Simulation summary

r²SCAN predicts that amorphous IZO (In:Zn = 58:42) (remark: a learned potential made the glass) has a total dielectric constant (electronic + ionic) of 14.841.